[r2SCAN+rVV10 on rescaled rev-vdW-DF2 geometries] Ti in place of one Pt atom 1.0 Å below the Si-terminated PtSi(011) surface, axes b < a < c (remark: the same calculation in rev-vdW-DF2 missed its lab check on pure metals): substitutional energy of Ti at the Pt site (μ_Ti and μ_Pt from the pure solids) = 0.58 eV, solute segregation energy (zero at the corresponding site 4.0 Å deep, negative where this site is more stable) = 0.26 eV
[HISS] 2H-aluminum nitride, Ni atom occupying an Al lattice site, net spin moment: 2 μB for charge -1, 1 μB for charge -2 (remark: such barriers missed their lab check, and real ones can be far lower): ΔE_b for electron capture, q = -1 (classical, from potential energy curves along the configuration coordinate) = 0.20 eV, Marcus barrier for electron capture in charge state -1 = 0.16 eV
[transition-state theory on HSE06-D3(BJ)//r2SCAN+rVV10] amorphous HfO₂ surface with an OH density of 6.7 nm⁻², reaction O-H* + HfCp(NMe2)3 → O-Hf(C5H5)(NMe2)2* + HNMe2 (HfCp(NMe2)3 = (cyclopentadienyl)tris(dimethylamido)hafnium) at a full inhibitor layer of methanethiol (bound by MeSH + OH* → CH3S* + H2O; 3.3 per nm²), less one molecule per cell,, 10 Pa gas pressure, 1.19 nm² cell (remark: not checked against measurements; one patch of a glass that a learned potential made; with estimated vibrations): activation energy of the reaction from the adsorbed state, from the local Arrhenius slope at 250 °C = 0.54 eV, common logarithm of the forward reaction rate coefficient (per second, from the adsorbed state) at 250 °C = 5.2, log10 of the reaction probability at 250 °C = -0.6
[a collision-limit estimate on ωB97M(2)//PBE0-D3(BJ)] gas-phase reaction Cu(hfac)(PF3) → Cu(hfac) + PF3, hfac: hexafluoroacetylacetonato (remark: not checked against measurements): log₁₀ of the upper-bound high-pressure-limit rate coefficient in s⁻¹ at 200 °C = 0.8, log₁₀ of the upper-bound high-pressure-limit rate coefficient in s⁻¹ at 300 °C = 3.9, log₁₀ of the upper-bound high-pressure-limit rate coefficient in s⁻¹ at 400 °C = 6.0
[ωB97M-V with measured sublimation enthalpies] the reaction Rh(C2H4)2Cp(g) + 5 (CH3)2NNH2(g) → Rh(s) + 5 CH3NCH2(g) + 2 C2H4(g) + 5 HCN(g) + 15/2 H2(g) (remark: this method missed its lab check): ΔH_r at 298 K = 6.07 eV
[r2SCAN+rVV10] amorphous Si₃N₄ film surface with NH₂ and NH site densities of 4.3 and 4.3 nm⁻², respectively, reaction [C5H7O2]* + HfCl4 → Cl* + [C5H7O2]HfCl3 at a full inhibitor layer of acetylacetone (enol) (bound by Hacac + NH2* → C5H7O2* + NH3; 3.4 per nm²), less one molecule per cell,, simulation cell cross-section 1.16 nm² (remark: not checked against measurements; its edge-sharing tetrahedra may be unusually reactive; one patch of a glass that a learned potential made; the slab has a lower form): reaction energy from the separated reactants to the adsorbed products = -0.42 eV
[HSE06 on r2SCAN geometries] amorphous oxide with a metal composition of In:Ga:Zn = 1:3:6, Zn atom (bonded to 5 O at 1.93 to 2.43 Å), undefected host, quenched structure no. 3 (remark: such values missed their lab check; a learned potential made the glass): electric quadrupole interaction constant C_Q(⁶⁷Zn) = -24.5 MHz
[r2SCAN+rVV10] amorphous SiO₂ surface with an OH density of 4.1 nm⁻², reaction O-[C3H9Si]* + HfCp2Cl2 → O-Hf(C5H5)2Cl* + [C3H9Si]Cl (HfCp2Cl2 = dichlorobis(cyclopentadienyl)hafnium) at a full inhibitor layer of (dimethylamino)trimethylsilane (bound by SiMe3(NMe2) + H* → SiC3H9* + C2H7N; 2.8 per nm²), less one molecule per cell,, simulation cell cross-section 1.45 nm² (remark: not checked against measurements; a higher saddle may lie on the way; one patch of a glass that a learned potential made; the slab has a lower form): saddle-point energy relative to the isolated reactants = 2.34 eV, activation barrier from the adsorbed state = 3.19 eV
[ωB97M-V/SMD//B3LYP-D4] first intermediate in the aqueous cleavage of the Si-Si bond of SiH(SiH3)2-SiH3 (a cluster model of silicon) by water (helped by F⁻), 3 further explicit waters, etchant at 1 mol/L, associative path; at this point: adduct: Si(central)–Si(leaving) Wiberg index = 0.96, IAO charge on the central Si atom = 0.38 e, IAO charge on the leaving Si = 0.33 e, Si–O Wiberg index for the newly created bond = 0.38
[PBEsol] clean Si(111)-2×2 with adatoms, band of the Si-H stretch of SiH bonded to four Si (one mode per cell) at the reacting site after the step BH3(g) → BH2* + H* (at an adatom and the nearest rest atom (bare Si and bare Si)), 1.5 nm² cell (remark: the product may have lower forms): ⟨d⟩ of the stretching bonds = 1.512 Å
[r²SCAN] wurtzite ZnO (space group P63mc), Ag on Zn's site next to interstitial Zn, charge +1 (remark: such values missed their lab check, which had only other elements): initial-state ΔBE(Zn 2p) vs. defect-free crystal (single atom at r = 1.2 Å from defect center) = 1.43 eV, Zn 2p binding-energy shift from the defect-free crystal in the initial-state approximation (average of 2 atoms 3.1 Å from the defect center) = 0.77 eV, Zn 2p binding-energy shift from the defect-free crystal in the initial-state approximation (average of 2 atoms 3.3 Å from the defect center) = 0.77 eV, Zn 2p binding-energy shift from the defect-free crystal in the initial-state approximation (average of 2 atoms 3.5 Å from the defect center) = 0.64 eV, initial-state ΔBE(Zn 2p) vs. defect-free crystal (single atom at r = 3.7 Å from defect center) = 0.83 eV
[transition-state theory on rev-vdW-DF2//r2SCAN+rVV10] bare TiN(100), WCl5 adsorbed on a full inhibitor layer of bis(dimethylamino)dimethylsilane (bound by SiMe2(NMe2)2 → SiC4H12N* + C2H6N*; 1.1 per nm²), less one molecule per cell,, 1.78 nm² cell, gas at 10 Pa (remark: not checked against measurements; its electronic state is in doubt; with estimated vibrations): log10 θ_mol,eq (fractional, non-reactive) at 400 °C = 0.0
[rev-vdW-DF2//r2SCAN+rVV10] hydroxylated monoclinic ZrO₂(1̄11) facet bearing 4.5 bridging OH groups per square nanometer, tricarbonyl(trimethylenemethane)ruthenium adsorbed on a full inhibitor layer of acetylacetone (enol) (bound by Hacac + OH* → C5H7O2* + H2O; 3.0 per nm²), less one molecule per cell,, simulation cell cross-section 1.33 nm² (remark: not checked against measurements; the reference layer relaxed to a lower form): ΔE_ads for the molecularly adsorbed state (negative = stable) = -0.49 eV
[HSE06] indium substituting for hafnium near the interface of amorphous HfO₂ on amorphous InGaZn₄O₇, a-HfO₂ side, 0.7 Å from interface 1, site with 5 O nearest neighbors (remark: one site in one model; shallow levels aren't counted): stable charge state at the a-InGaZn₄O₇ VBM = 1 e, equilibrium charge state at E_F = E_C in a-InGaZn₄O₇ = -1 e
[r2SCAN+rVV10] Mo(110), with half a layer of O in threefold hollows (2×1), etch step *Mo + *OH + HBr(g) → *Mo-Br + H2O(g) (HBr turning OH into H2O; once the site has reacted with 1 HBr), 1.12 nm^2 surface supercell: ZPVE correction to the adsorption energy before reaction = 0 eV, zero-point vibrational energy correction to the overall reaction energy, separated reactants to separated products = 0.06 eV
[ωB97M-V//r2SCAN+rVV10] amorphous Al2O3 with 7.2 OH per nm², reaction [C2H3O2]* + AlMe3 → Me* + [C2H3O2]AlMe2* (AlMe3 = trimethylaluminium) at a full inhibitor layer of acetic acid (bound by AcOH + OH* → C2H3O2* + H2O; 5.4 per nm²), 1.11 nm² cell (remark: not checked against measurements; one patch of a glass that a learned potential made; the reference layer relaxed to a lower form; the slab has a lower form): reaction energy from the separated reactants to the adsorbed products = 0.19 eV
[PW6B95-D3(BJ)//ωB97X-D3(BJ)] gas-phase protolysis Rh(C2H4)2Cp + HCl → Rh(C2H4)2Cl + CpH (remark: the same calculation in ωB97M-V missed its lab check on transition metals' reaction enthalpies): reaction enthalpy ΔH_r (298 K) = 87.3 kJ/mol
[r2SCAN-D4//ωB97X-D3(BJ)] the gas-phase ion-pair formation e⁻ + Mo(allyl)(CO)2 → Mo(CO)2⁺ + allyl⁻ + e⁻ (remark: not checked against measurements; a ground state's spin is unsure): thermochemical threshold at 0 K = 9.80 eV
[PBEsol (partly with r2SCAN force constants) + T-matrix and Boltzmann transport] zinc-blende BP (space group F-43m), Sb on P's site, neutral (remark: the same calculation in r2SCAN missed its lab check): κ_L at 300 K with 1 × 10¹⁷ defects/cm³ = 488 W/(m K), κ_L at 300 K with 1 × 10¹⁸ defects/cm³ = 446 W/(m K), lattice thermal conductivity κ_l (300 K, 1e19 defects/cm³) = 322 W/(m K), κ_latt(300 K) at a defect concentration of 1×10²⁰ cm⁻³ = 153 W/(m K), lattice thermal conductivity at 300 K for a defect concentration of 1 × 10²¹ cm⁻³ = 47.5 W/(m K)
[optB88-vdW//rev-vdW-DF2] hydrogen loss from adsorbed CH₃NH₂ (CH₃NH₂* → CH₂NH₂* + H*) on the Ni/Si-terminated NiSi(010) slab with bulk axes b < a < c (remark: the same calculation in rev-vdW-DF2 missed its lab check): activation energy from the adsorbed reactant = 1.45 eV, E_TS relative to the gas-phase reactant = 0.04 eV
[ωB97M-V/SMD//B3LYP-D4 with no outer waters] the aqueous conversion of [Zn(C4H4O6)(OH)(H2O)3]⁻ (distorted trigonal bipyramidal, singlet, ligand bound by 1 carboxyl O, protonated at alcohol O ×2) to [Zn(C4H4O6)(OH)(H2O)]⁻ (trigonal bipyramidal, singlet, ligand bound by 1 alcohol OH and 2 carboxyl O, protonated at alcohol O and coordinated alcohol O), balanced by liquid water; ligand, in any protonation state: L-tartrate (remark: not checked against measurements): standard Gibbs free energy change at 25 °C = -20.6 kJ/mol
[r2SCAN+rVV10] Ge-doped polar orthorhombic ZrO₂ (Pca2₁) with Ge on 6.25% of cation sites, ε = +1% (biaxial), (001) film, Zr₃₀Ge₂O₆₄ SQS supercell, uniform P reversal along the tetragonal-mediated path (remark: this method missed its lab check; the tetragonal structure is distorted; real films switch at far lower fields): forward-switching intrinsic E_c, from the steepest gradient of the energy–polarization path = 7.2 MV/cm, intrinsic E_c from the steepest slope of the path (backward) = 6.5 MV/cm
[ωB97M-V/SMD//B3LYP-D4] attack of HF₂⁻(aq) that breaks the Hf–O bond of Hf(OH)₃-OSi(OH)₃ (a cluster representing hafnium silicate), microsolvated by 3 extra waters, 1 mol/L etchant, metal binds the entering ligand first (remark: this method missed its lab check; includes the metal's uptake of water; the metal may hold too few waters; forms with a further bridge, which can be much lower, were left out): ΔG of the reactant complex vs. separated reactants (25 °C) = -61.1 kJ/mol, G_rel of the 1st TS (forming Hf–F bond, 25 °C, zero at separated reactants) = -28.4 kJ/mol, free energy of intermediate 1 (bond not yet cleaved, new ligand other than water bound to the metal) at 25 °C with respect to the separated reactants = -102.3 kJ/mol, ΔG(separated reactants → transition state 2) for forming the Hf–F bond at 25 °C = -45.5 kJ/mol, second-intermediate free energy referenced to the free reactants (bond not yet broken, entering group other than water bonded to the metal, 25 °C) = -121.3 kJ/mol, ΔG(TS3, 2 H transfers) vs. separated reactants at 25 °C = -79.6 kJ/mol
[DD-PBE0] F_O in amorphous In-Ga-Zn-O (In:Ga:Zn = 2:1:1), O site originally coordinated by two Zn at 1.99 and 2.02 Å and two In at 2.15 and 2.17 Å (remark: a learned potential made the glass; not checked against measurements; one site in one model; includes a lasting rearrangement of the glass): (+/-) charge transition level below the CBM = 0.12 eV
[r2SCAN + transition-state theory with r2SCAN vibrations] titanium disilicide (space group No. 70), Si vacancy, cell axes in order of increasing length a, b, c (remark: this method missed its lab check on diffusion in compounds): log₁₀ of the defect's own diffusivity parallel to b (cm²/s, not multiplied by defect concentration) at 300 °C = -5.5
[optB88-vdW//r2SCAN+rVV10] pristine Ru(0001), reaction CoCp2 → Co(C5H5)* + C5H5* (CoCp2 = bis(cyclopentadienyl)cobalt), simulation cell cross-section 1.01 nm² (remark: not checked against measurements): reaction energy from the separated reactants to the adsorbed products = -3.96 eV
[r2SCAN ΔSCF on r2SCAN+rVV10 geometries] OH-covered 4H-SiC (0001) face (one OH per topmost silicon atom), surface O atom (bonded to H and Si, and to Hf of the adsorbate; donating an H bond to O; level with the adsorbate-free surface's top heavy atom; one of 3 alike) beside intact adsorbed HfF4, adsorption density 1.02 nm⁻² (remark: its lab check passed, but had no case like this; an idealized termination): O 1s XPS binding energy referred to the vacuum level of the surface before adsorption and calibrated to a single measured peak = 537.49 eV
[r2SCAN+rVV10//rev-vdW-DF2] Pt₃I₈ (space group No. 92) (remark: not checked against measurements): heat of formation at 298 K from solid platinum and I2 gas at 1 bar, with harmonic phonons = -0.454 eV/atom
[scalar-relativistic r2SCAN] isolated Li⁰–In⁰ atom pair, most stable electronic state found within the spin-unrestricted approach: expectation value of the total spin-squared operator S² at r = 1.4 Å = 2.02, expectation value of the total spin-squared operator S² at r = 1.5 Å = 2.02, expectation value of the total spin-squared operator S² at r = 1.6 Å = 2.01, expectation value of the total spin-squared operator S² at r = 1.8 Å = 2.01, expectation value of the total spin-squared operator S² at r = 2 Å = 2.01, expectation value of the total spin-squared operator S² at r = 2.2 Å = 2.01
[RPBE//rev-vdW-DF2] reaction Mo((CH3)3CN)2(N(CH3)2)2* → Mo((CH3)3CN)2(N(CH3)2)* + N(CH3)2* on Si-terminated tetragonal MoSi2(112) (remark: the saddle has no imaginary mode on a rigid slab; the barrier may be too low, as DFT didn't follow the whole path): activation energy from the adsorbed reactant = 0.23 eV, E_TS relative to the gas-phase reactant = 0.18 eV
[r2SCAN+rVV10] Li adsorbed on free-standing monolayer 1T-PtSe₂ (remark: such values missed their lab check): (+/0) charge transition level above the VBM = 1.12 eV, (+/0) charge transition level below the CBM = 0.45 eV, vacuum-referenced (+1/0) charge transition level = -4.83 eV, (0/-) charge transition level above the VBM = 1.73 eV, (0/-) charge transition level below the CBM = -0.16 eV, vacuum-referenced (0/-1) charge transition level = -4.22 eV
[detailed balance with unit sticking on optB88-vdW//rev-vdW-DF2] CoH(PF₃)₄(ads) on CoSi₂(111) with Si termination (remark: the same calculation in rev-vdW-DF2 missed its lab check on binding energies): log10 of the desorption rate constant in s⁻¹ at 200 °C = 10.3, log10 of the desorption rate constant in s⁻¹ at 300 °C = 11.5, log10 of the desorption rate constant in s⁻¹ at 400 °C = 12.3